When tetragonal Ca₅Sn₂Sb (#140) is calculated with HISS, the DOS near EF (about ±0.4 eV) is 0.237 states/eV per atom.